First-principles data

compound, space group, theory, theoretical E_onset − Eg [eV], direct absorption edge (α = 10 μm⁻¹) [eV], direct absorption coefficient at 589 nm [per μm], maximum theoretical PV efficiency for a 0.5-micrometer-thick absorber (direct absorption only) [%]
As2CsGaRb2, Ibam, r²SCAN+rVV10 shifted to the HSE06 gap, 0.19, 1.92, 13, 26.5